Compound	Symmetry	Theory	Real relative permittivity (n² − k²) at 633 nm	Absorptive part ε_2 of the complex permittivity for 633 nm light
LaScGe2	Pnma	r²SCAN	8.2	13